compound	space group	method	atomic volume [Å³ per atom]
NbIr₂	P6/mmm	BLYP	16.4